DFT results

[r2SCAN] tetragonal Ta-V compound Ta11V4 (#136): average energy of a set of vacancies = 3.37 eV
[r2SCAN+U] monoclinic Al2V2O7 (aluminum vanadium oxide) (#15): ρ = 3.54 g/cm³, energy relative to competing phases = 84 meV atom⁻¹
[r2SCAN] hexagonal Fe3GaSi2 (iron gallium silicide) (#191): magnetic moment per atom = 0.00 μ_B/atom
[r2SCAN] Nb7P4 (C2/m): elastic shear modulus = 112 GPa, E-modulus = 285 GPa
[PBE0] monoclinic Ba15YbO4F24 (#8): average volume per atom = 21.2 A^3/atom
[r2SCAN] monoclinic Fe-Rh-Al compound FeRh6Al3 (#11) (remark: the magnetic order is undecided): maximum on-site magnetic moment = 3.47 Bohr magnetons, magnetic polarization J = 0.00 T, magnitude of the spin polarisation of the Fermi-level density of states = 0.00 %, energy of the lowest non-ferromagnetic order relative to the ferromagnetic state = -2 meV per magnetic atom
[r2SCAN+rVV10] monoclinic Zn(N3)2 (#14): K_0 = 29 GPa
[r2SCAN, against HSE06's band edges] monoclinic Ag2Ga2SeS3 (#5), zinc substitutional on gallium: acceptor level above the VBM = 0.11 eV, depth of the defect's deepest level from the nearer band edge = 0.11 eV
[the study of doping limits (r2SCAN, against HSE06's band edges)] orthorhombic CaSnO3: p-type pinning energy relative to the VBM = 1.48 eV, n-type doping limit (E_CBM − E_F) = -0.32 eV
[r2SCAN] Sc2SiSe (I41/amd), neutral Sc vacancy: change in net spin moment caused by a single vacancy = 0.00 Bohr magnetons
[r2SCAN+rVV10, against HSE06's band edges] rhombohedral C60 polymer (C) (#166), tin on a lattice site: acceptor level above the VBM = 1.00 eV, depth of the defect's deepest level from the nearer band edge = 0.32 eV, defect PL peak position = 0.87 eV, classical capture barrier = 1.45 eV
[r2SCAN+rVV10] monoclinic NaBiSeS (#12): calculated energy gap = 0.95 eV
[r2SCAN] monoclinic Sc-Mg-Cd compound ScMg11Cd (#12): ρ = 2.39 g/cm³, energy relative to competing phases = 61 meV atom⁻¹, atomisation energy per atom = 1.83 eV per atom, total density of states (TDOS) at E_F = 0.39 per eV per atom
[r2SCAN] tetragonal Cr-Co compound CrCo4 (#87): elastic shear modulus = 105 GPa, E-modulus = 258 GPa
[ensemble Monte Carlo (on r2SCAN's valleys corrected by HSE06)] hexagonal MgMoN2 (magnesium molybdenum nitride) (#194), bands: hse06, direction: fastest, kelvin: 300, field: 100, length: 50 (remark: with couplings borrowed from higher states, still rising where the simulation ends): electron peak velocity v_peak = 1.45 10⁷ cm/s
[r2SCAN] orthorhombic Ti2IrB2 (titanium iridium boride) (#58): heat of formation = -0.98 eV per atom